First-principles data

gas-phase reaction AlH2(NEt2) → AlH + HNEt2 by transition-state theory on r2SCAN-D4//PBE0-D3(BJ) (remark: not checked against measurements; the program warned about an electronic state) => decadic logarithm of k∞ in s⁻¹ at a temperature of 200 °C -15.3, decadic logarithm of k∞ in s⁻¹ at a temperature of 300 °C -10.3, decadic logarithm of k∞ in s⁻¹ at a temperature of 400 °C -6.7
amorphous InGaZnO4 (cooled at 270 K/ps), Ga atom (bonded to 5 O; 2.93 Å from the defect) at interstitial H (charge -1; as H on metal; nearest metals Zn at 1.6 Å, In at 2.1 Å, Ga at 2.3 Å, Ga at 2.9 Å and Ga at 3.0 Å) by r2SCAN meta-GGA (remark: not checked against measurements; a learned potential made the glass; usually not the lowest form at this charge; without the cell's charged background, about 0.2 eV higher per unit of positive charge; with the core hole its sign may differ) => initial-state ΔBE(Ga 1s) vs. the Ga mean in the defect-free film 0.09 eV, initial-state Ga 1s core-level binding energy shift relative to the same atom in the defect-free structure -0.22 eV
the gas-phase dissociative ionization e⁻ + Hf(MeCp)Me → HfMe⁺ + MeCp + 2 e⁻ by B2GP-PLYP-D3(BJ)//ωB97X-D3(BJ) (remark: not checked against measurements) => minimum energy thermochemically required for the reaction at 0 K 10.79 eV
process NiH(g) + e⁻ → Ni⁺(g) + H(g) + 2e⁻ by ωB97M-V//ωB97X-D3(BJ) (remark: not checked against measurements; the double hybrid and the other functionals disagree) => minimum energy thermochemically required for the reaction at 0 K 10.47 eV
cubic C (Fd-3m, no. 227), C–C complex (C_i–C_i), charge 0 by r2SCAN meta-GGA (remark: such values missed their lab check) => initial-state ΔE_B(C 1s) w.r.t. perfect crystal (avg. of 2 atoms at r = 2.8 Å from defect center, lower-valued of 2 site types at this r) -0.37 eV, initial-state C 1s core-level binding energy shift relative to the pristine crystal for an atom 2.8 Å from the defect center (higher value of 2 inequivalent site types at that distance) -0.03 eV, initial-state C 1s core-level shift ΔE_B with respect to the perfect crystal for the atom at 2.9 Å from the defect centre -0.04 eV, initial-state C 1s core-level shift ΔE_B with respect to the perfect crystal for the atom at 3.4 Å from the defect centre -0.26 eV
otherwise H-covered Ge(110), band of the bend of SH bonded to Ge (one mode per cell) at the reacting site after the step H2S(g) → SH* + H* (at two bonded surface atoms (bare Ge and bare Ge)), 1.4 nm² cell by DFT (PBEsol) (remark: the product may have lower forms) => harmonic vibrational frequency 688 cm^-1
bare Mo(110), Al atom (bonded to 3 C, and to 3 Mo of the surface) of intact adsorbed AlMe3, coverage 0.89 per nm² by r2SCAN+rVV10 (remark: at best metastable, as a reacted form is lower) => d_min(Al–C) 2.00 Å, longest Al-C bond distance 2.02 Å, d_min(Al_ads–Mo_surf) 2.70 Å, maximum Al–Mo bond distance to the substrate 2.73 Å, Δz above the uppermost heavy atom of the adsorbate-free surface 2.2 Å
α-AlF3(01-12) with one extra AlF3 formula unit, ligand transfer F* + SiHCl(CH3)2 → Cl* + SiHF(CH3)2, which hands Cl to the added Al atom (originally bonded to 5 F), 1.92 nm² cell by r2SCAN+rVV10 => ΔZPE of activation from the adsorbed state -0.03 eV, ZPE correction to the transition-state energy (vs. separated reactants) -0.02 eV, zero-point energy change upon adsorption prior to reaction 0.01 eV, ΔZPE of reaction (separated reactants → separated products) 0.00 eV
monoclinic (P21/c) HfO2 with Te on 6.25% of the cation sites, stress-free, one quasi-random Hf30Te2O64 cell by DFT-LDA (remark: not checked against measurements) => ε_∞ (mean) 5.13
Si–Si bond breaking by HF attack on Si(OH)3-SiH3 in water (cluster model for Si), 1 further explicit water, etchant at 1 mol/L, associative path by r2SCAN-D4/SMD//B3LYP-D4 (remark: this method missed its lab check) => effective activation Gibbs energy at 25 °C (maximum rise above the lowest preceding minimum, reactants included) 92.1 kJ mol⁻¹, common logarithm of the transition-state theory (TST) rate per bond per second in 1 molar etchant at 25 °C -3.3
atomic O adsorbed on Ru(10-15) precovered with 5.9 O per nm², 1.69 nm² cell by r2SCAN+rVV10//rev-vdW-DF2 (remark: the same calculation in rev-vdW-DF2 missed its lab check on clean surfaces; the search may have missed a lower arrangement of the layer) => reaction energy of formation from gaseous H2O and gaseous H2 0.04 eV
amorphous In-Ga oxide (In:Ga = 2:1), O atom (bonded to 3 In and 1 Ga; 2.79 Å from the defect) at interstitial H (charge -1; as a hydroxyl; nearest metals Ga at 2.4 Å, In at 2.6 Å, In at 2.6 Å, Ga at 2.8 Å and In at 2.9 Å) by LAK on r2SCAN geometries (remark: such values missed their lab check; a learned potential made the glass; metals trap two of the electrons, and in HSE06 such forms are almost never as stable as charge +1; the sign means little, as η is near 1) => C_Q(¹⁷O) 2.69 MHz
bare, unpassivated (110) RuAl, surface Ru atom (bonded to 6 Al and 4 Ru, and to 2 Cl of the adsorbate; 0.2 Å above the adsorbate-free surface's top heavy atom) beside reacted SOCl2 (split into OS (on Al and Ru) and 2 × Cl (on Al and Ru)), coverage 1.00 per nm² by r2SCAN ΔSCF on r2SCAN+rVV10 geometries (remark: its lab check passed, but had no case like this; other products may be lower) => Ru 3d5/2 binding energy shift relative to the substrate peak 0.17 eV, Ru 3d5/2 CLS in the initial-state approximation, relative to the substrate peak 0.36 eV, final-state contribution to the Ru 3d5/2 core-level shift relative to the substrate peak -0.19 eV
the gas-phase dissociation Ru(O)H → RuH + O by ωB97M-V//ωB97X-D3(BJ) (remark: not checked against measurements) => BDE at 0 K 4.71 eV
Mg-doped tetragonal (P42/nmc) ZrO2 with Mg on 6.25% of cation sites and compensating vacancies on 3.12% of O sites, clamped to the polar phase's (001) plane at -2% biaxial strain, in its own lowest orientation, one quasi-random Zr30Mg2O62 cell by r2SCAN+rVV10 => volumetric mass density 5.936 g/cm3, effective frequency of the polar phonons 228 cm^-1
reaction CCCCC* → CCC* + C2* on Ru/Si-terminated CsCl-type RuSi(110) by harmonic transition-state theory on rev-vdW-DF2 (remark: this method missed its lab check on barriers; the surface itself rearranges) => log10(k_f/s⁻¹) at 200 °C -4.0, log10(k_f/s⁻¹) at 300 °C -1.2, log10(k_f/s⁻¹) at 400 °C 0.8, log10 of the reverse rate constant in s⁻¹ at 300 °C, per site at unit coverages 2.2
substrate-free 1L 2H-MoSe2 with one Ni adatom by HSE06 hybrid DFT (remark: such sites, shapes and spins missed their lab check) => elevation of the nickel atom above the sheet's outer plane of atoms with charge 0 0.99 Å, atomic charge of Ni by Bader partitioning, total charge 0 0.16 e
Hf in place of one W atom in the top plane of the W(110) surface by BEEF-vdW on rescaled rev-vdW-DF2 geometries (remark: the same calculation in rev-vdW-DF2 missed its lab check on pure metals) => Hf_W defect formation energy with chemical potentials from solid Hf and solid W -1.07 eV, energy change on moving the impurity to this site from an equivalent site 4.4 Å below the surface -0.82 eV
As_In in free-standing monolayer InSe by rev-vdW-DF2 (remark: its spin or shape changed in this method; such values missed their lab check) => (1+/0) level relative to the valence band maximum 0.33 eV, (1+/0) level's depth below the conduction band minimum 1.14 eV, defect level ε(+1/0) with respect to the vacuum level -5.83 eV, (0/1-) level relative to the valence band maximum 2.02 eV, (0/1-) level's depth below the conduction band minimum -0.55 eV, defect level ε(0/-1) with respect to the vacuum level -4.14 eV
an isolated pair of neutral Br and Os atoms, lowest electronic state found, relative to the separate atoms by scalar-relativistic MP2 (remark: not checked against measurements) => potential energy of interaction with the atoms 0.5 Å apart 3137.0 eV, potential energy of interaction with the atoms 0.6 Å apart 1638.6 eV, potential energy of interaction with the atoms 0.7 Å apart 921.4 eV, potential energy of interaction with the atoms 0.8 Å apart 551.2 eV, potential energy of interaction with the atoms 0.9 Å apart 340.7 eV, potential energy of interaction with the atoms 1 Å apart 213.2 eV
Ir(211): cyclo[CCHCH(O)CHCH]* → cyclo[CCCH(O)CHCH]* + H* by harmonic transition-state theory on RPBE//rev-vdW-DF2 => log10(k_f/s⁻¹) at 200 °C 3.8, log10(k_f/s⁻¹) at 300 °C 5.5, log10(k_f/s⁻¹) at 400 °C 6.6, log10 of the reverse rate constant in s⁻¹ at 300 °C, per site at unit coverages 4.3
oxidation of the Si-Si linkage in Si(SiH3)F2-SiH3 (a molecular model of silicon) in aqueous media with H2SO5 as the oxidant, 3 further explicit waters, etchant at 1 mol/L, its parts already together, an alternative to the lowest path found, one-step oxidation by r2SCAN-D4/SMD//B3LYP-D4 (remark: this method missed its lab check; a structure keeps a stray imaginary mode) => effective activation Gibbs energy at 25 °C (maximum rise above the lowest preceding minimum, reactants included) 40.6 kJ mol⁻¹
Pb adatom on free-standing DV-graphene by HSE06+rVV10 on r2SCAN+rVV10 geometries (remark: the same calculation in r2SCAN+rVV10 missed its lab check; the highest hop lies on one face, not in the crossing) => energy at the top of the pass-through barrier, relative to the atom far from the sheet -1.67 eV, transition-state energy for passing through the sheet, relative to an adatom on the pristine sheet -1.21 eV
ZnO, C incorporated on the O sublattice, neutral, 2 unpaired electrons, 1e20 defects/cm³ by r2SCAN + T-matrix and Boltzmann transport (remark: this method missed its lab check; leaves out scattering by the defect's spin or reorientation; the change in the bonds probably reaches beyond the atoms calculated; the longest shear waves are probably too slow) => ⟨τ_ph-def⁻¹⟩ at 0.5 THz (mass difference only) 4.5e-05 ns⁻¹, ⟨τ_ph-def⁻¹⟩ at 1 THz (mass difference only) 0.00062 ns⁻¹
HMe-amd adsorbed on Rh(111), HMe-amd: N,N'-dimethylacetamidine by detailed balance with unit sticking on r2SCAN+rVV10//rev-vdW-DF2 (remark: the same calculation in rev-vdW-DF2 missed its lab check on binding energies; the slab's lower magnetic state isn't used) => log10(k_des/s⁻¹) at 200 °C -4.9, log10(k_des/s⁻¹) at 300 °C -0.6, log10(k_des/s⁻¹) at 400 °C 2.4
gas-phase reaction C6H5NH2 + Si(O)(OSiH3)2 → Si(OH)(OSiH3)2(NHC6H5), second reactant: a molecular model of a silanone, which is an Si=O; surface modeled: silica by r2SCAN-D4//ωB97X-D3(BJ) (remark: not checked against measurements) => enthalpic barrier at 298 K from infinitely separated reactants along the singlet reaction path -92.9 kJ mol⁻¹
the gas-phase reaction H2O + SiF(OSiH3)3 → HF + Si(OH)(OSiH3)3, second reactant: a molecular model of a fluoride; surface modeled: silica by PBE0-D3(BJ)//ωB97X-D3(BJ) (remark: not checked against measurements) => enthalpic barrier at 298 K from infinitely separated reactants along the singlet reaction path 99.6 kJ mol⁻¹
an O vacancy in amorphous In-Ga-Zn oxide (In:Ga:Zn = 2:1:3), 162-atom sample no. 4 by r2SCAN meta-GGA (remark: a learned potential made the glass; not checked against measurements; corrected for the glass's own relaxation) => long-range migration enthalpy E_m from the ground-state site, q = +2 1.53 eV
amorphous Si3N4 with 4.3×10¹⁴ cm⁻² NH2 and 4.3×10¹⁴ cm⁻² NH, (1-ethyl-1,4-cyclohexadiene)(ethylbenzene)ruthenium adsorbed on a full inhibitor layer of acetic acid (bound by AcOH + NH2* → C2H3O2* + NH3; 4.3 per nm²), 1.16 nm² cell, gas at 10 Pa by transition-state theory on rev-vdW-DF2//r2SCAN+rVV10 (remark: not checked against measurements; crowded by its periodic images; one patch of a glass that a learned potential made; the slab has a lower form; with estimated vibrations) => log10 of the fractional coverage of physisorbed or chemisorbed intact molecules in equilibrium with the gas at 250 °C, not counting reactions -8.0
reactant-side complex in the vapor-phase reaction between Si(OCH3)3(CH2CH2CH3) and Si(OH)(OSiH3)3 (product Si(OCH3)2(CH2CH2CH3)(OSi(OSiH3)3), byproduct CH3OH), singlet; second reactant: a molecular model of a lone silanol; surface modeled: silica by PBE0-D3(BJ)//ωB97X-D3(BJ) (remark: not checked against measurements) => relative enthalpy at 298 K (vs. separated reactants) -52.3 kJ mol⁻¹
interstitial O in amorphous Ga-Zn oxide (Ga:Zn = 5:1), at a site where it rests at charge 0 as a peroxide ion, with O bonded to Zn at 2.05 Å, Ga at 2.11 Å, Ga at 2.34 Å, and O bonded to Ga at 1.83 Å by DD-PBE0 (remark: a learned potential made the glass; not checked against measurements, and a related check on crystals missed; a single hole may be bound too weakly; one site in one model) => (0/1-) level's depth below the conduction band minimum 1.85 eV, (1-/2-) level's depth below the conduction band minimum 2.46 eV, (0/1-) level relative to the valence band maximum 2.96 eV, (1-/2-) level relative to the valence band maximum 2.35 eV
Cu2O(100) with a bridging OH density of 5.6 nm⁻², as a model of the native oxide on Cu, bis(ethylcyclopentadienyl)ruthenium adsorbed on a full inhibitor layer of (dimethylamino)trimethylsilane (bound by SiMe3(NMe2) + H* → SiC3H9* + C2H7N; 2.8 per nm²), 1.43 nm² cell by HSE06-D3(BJ)//r2SCAN+rVV10 (remark: not checked against measurements) => molecular adsorption energy, E(surface + molecule) − E(surface) − E(molecule) -0.76 eV